Calculated properties

[DFT (PBEsol)] Ir1 O2, film with its surfaces parallel to the (100) planes, thickness ~11 Å, S replacing the outermost O atoms: mean distance to the nearest neighbour = 1.994 Å, height between the outermost atoms = 11.81 Å, distance from a replaced site to the nearest atom of the rest of the film = 2.168 Å
[DFT (LDA)] Nb2W2Mo in C2/m, (100) surface, 19.4 Å film: mean distance to the nearest neighbour = 2.643 Å, distance between the film's outermost nuclei = 17.75 Å, shortest distance between two atoms = 2.522 Å
[DFT (PBEsol)] monoclinic Co4 Fe1 in C2/m, (001) facet, 5.3 Å thick film: mean distance to the nearest neighbour = 2.380 Å, distance between the film's outermost nuclei = 3.990 Å, shortest distance between two atoms = 2.369 Å
[DFT (PBEsol)] wurtzite InAs in P63mc, (10-10) facet, 7.4 Å thick film: mean distance to the nearest neighbour = 2.595 Å, distance between the film's outermost nuclei = 5.597 Å, shortest distance between two atoms = 2.559 Å
[DFT (PBE)] orthorhombic Hf1 O4 W1 in Cmmm, (010) facet, 7.0 Å thick film: mean distance to the nearest neighbour = 1.981 Å, distance between the film's outermost nuclei = 6.285 Å, shortest distance between two atoms = 1.894 Å
[DFT (r2SCAN)] orthorhombic Co1 Ge1 Ni1 Si1 in Pmc21, (010) facet, 5.8 Å thick film: mean distance to the nearest neighbour = 2.239 Å, distance between the film's outermost nuclei = 4.482 Å, shortest distance between two atoms = 2.204 Å
[DFT (PBEsol)] rhombohedral Mg2 S5 Zn3 in R3m, (11-20) facet, 7.7 Å thick film: mean distance to the nearest neighbour = 2.302 Å, distance between the film's outermost nuclei = 6.342 Å, shortest distance between two atoms = 2.233 Å
[DFT (PBEsol)] tetragonal Cu1 La1 O1 Te1 in P4/nmm, (100) facet, 6.2 Å thick film: mean distance to the nearest neighbour = 2.397 Å, distance between the film's outermost nuclei = 4.617 Å, shortest distance between two atoms = 2.234 Å
[DFT (r2SCAN)] tetragonal HfO2, (100) facet, 3.6 Å thick film: mean distance to the nearest neighbour = 1.982 Å, distance between the film's outermost nuclei = 1.874 Å, shortest distance between two atoms = 1.982 Å
[DFT (PBE)] rhombohedral Au1 Cr1 O2 in R-3m, (11-20) facet, 6.1 Å thick film: mean distance to the nearest neighbour = 1.963 Å, distance between the film's outermost nuclei = 4.456 Å, shortest distance between two atoms = 1.890 Å
[DFT (PBE)] rhombohedral C2 Nb1 Si1 in R3m, (11-20) facet, 4.8 Å thick film: mean distance to the nearest neighbour = 1.897 Å, distance between the film's outermost nuclei = 3.344 Å, shortest distance between two atoms = 1.829 Å
[DFT (PBE)] orthorhombic C3 Hf1 Ta2 in Immm, (001) facet, 9.6 Å thick film: mean distance to the nearest neighbour = 2.212 Å, distance between the film's outermost nuclei = 8.091 Å, shortest distance between two atoms = 2.126 Å
[DFT (r2SCAN)] Y2C electride in R-3m, (11-20) facet, 10.7 Å thick film: mean distance to the nearest neighbour = 2.342 Å, distance between the film's outermost nuclei = 8.979 Å, shortest distance between two atoms = 2.286 Å
[DFT (PBE)] WMo2AlN4 in Cm, (010) surface, 6.2 Å film: mean distance to the nearest neighbour = 1.907 Å, distance between the film's outermost nuclei = 4.875 Å, shortest distance between two atoms = 1.805 Å
[DFT (PBEsol)] orthorhombic Hf1 O4 Si1 in Cmmm, (010) facet, 6.5 Å thick film: mean distance to the nearest neighbour = 1.836 Å, distance between the film's outermost nuclei = 5.884 Å, shortest distance between two atoms = 1.734 Å
[PBE+D3(BJ)] CdI2-type MgCl2, two-dimensional (2D) nanosheet, N = 2 layers: mean distance to the nearest neighbour = 2.502 Å, height between the outermost atoms = 8.638 Å, mean spacing of the layers = 5.876 Å
[DFT (PBE)] trigonal N2 Ta1 Ti1 in P-3m1, (10-10) facet, 12.7 Å thick film: mean distance to the nearest neighbour = 2.139 Å, distance between the film's outermost nuclei = 11.41 Å, shortest distance between two atoms = 2.022 Å
[DFT (PBEsol)] rhombohedral Fe1 Pd1 in R-3m, (11-20) facet, 8.0 Å thick film: mean distance to the nearest neighbour = 2.532 Å, distance between the film's outermost nuclei = 6.710 Å, shortest distance between two atoms = 2.419 Å
[DFT (PBEsol)] In2Ga3PAs4 in I-4m2, (100) surface, 6.1 Å film: mean distance to the nearest neighbour = 2.488 Å, distance between the film's outermost nuclei = 4.710 Å, shortest distance between two atoms = 2.452 Å
[DFT (PBE)] tetragonal Ga1 Ge1 Mn1 in P4/nmm, (001) facet, 11.7 Å thick film: mean distance to the nearest neighbour = 2.601 Å, distance between the film's outermost nuclei = 9.748 Å, shortest distance between two atoms = 2.534 Å
[DFT (PBE)] rhombohedral Pb1 S1 Sn1 Te1 in R3m, (11-20) facet, 6.6 Å thick film: mean distance to the nearest neighbour = 2.742 Å, distance between the film's outermost nuclei = 4.614 Å, shortest distance between two atoms = 2.554 Å
[DFT (PBEsol)] Mg2NiZnSn2 in R3m, (11-20) surface, 4.4 Å film: mean distance to the nearest neighbour = 2.563 Å, distance between the film's outermost nuclei = 2.525 Å, shortest distance between two atoms = 2.495 Å
[DFT (PBE)] FeNi2 in I4/mmm, (001) surface, 10.6 Å film: mean distance to the nearest neighbour = 2.472 Å, distance between the film's outermost nuclei = 8.706 Å, shortest distance between two atoms = 2.456 Å
[DFT (PBEsol)] tetragonal Al1 N3 Zr2 in I4/mmm, (001) facet, 13.3 Å thick film: mean distance to the nearest neighbour = 2.054 Å, distance between the film's outermost nuclei = 10.82 Å, shortest distance between two atoms = 1.934 Å